With HSE06, we obtain for the LiLuNiGe (110) surface (F-43m) (thickness t = 4.3 Å) a work function of 3.19 eV.
Calculations on the Au4Ag3 (010) surface (Immm) (thickness t = 10.2 Å) with LDA yield a work function of 4.98 eV.
With r2SCAN+rVV10, we obtain for a sheet of W2STe3 (Pm) (2 layers) (remark: doubtful) a work function of 4.42 eV.
With PBEsol, we obtain for the Co2AgAl (11-20) surface (P-6m2) (thickness t = 6.7 Å) a work function of 4.28 eV.
With rMS-RPBEl, we obtain for the LaNiCuAl2 (100) surface (P4/nmm) (thickness t = 6.3 Å) a work function of 3.42 eV.
Calculations on the (110) surface of RuNi3Al4 (P4/mmm) (6.2 Å film) with PBEsol yield a work function of 4.82 eV.
Calculations on the SrCa2Ir (001) surface (Cmcm) (thickness t = 4.6 Å) with HSE06 yield a work function of 2.64 eV.
With PBEsol+D3(BJ), we obtain for the AuSn (110) surface (P4/mmm) (thickness t = 9.7 Å) a work function of 4.42 eV.
Calculations on the FeCo2Pt (100) surface (I-4m2) (thickness t = 5.4 Å) with BEEF-vdW yield a work function of 4.92 eV.
Calculations on a neutral Se vacancy (site 1 of 4) in a sheet of Pt3Se4Te2 (27-atom cell) with PBEsol (remark: doubtful) yield a work function of 4.75 eV.
With HSE06, we obtain for the V2AlN (11-20) surface (R-3m) (thickness t = 7.1 Å) a work function of 3.83 eV.
Calculations on the Mg2Y3In (110) surface (P4/mmm) (thickness t = 5.3 Å) with r2SCAN yield a work function of 3.65 eV.
Calculations on the Ru2PtGa3 (101) surface (P4/mmm) (thickness t = 8.6 Å) with r2SCAN yield a work function of 4.09 eV.
With r2SCAN, we obtain for the AgAl3 (100) surface (P4/nmm) (thickness t = 7.2 Å) a work function of 4.12 eV.
With TM, we obtain for a two-dimensional (2D) nanosheet of Sc3CF3 (R-3) (1 ML) a work function of 3.41 eV.
Calculations on a sheet of InBi2Te4 (R-3m) (2 layers) with r2SCAN+D4 yield a work function of 4.74 eV.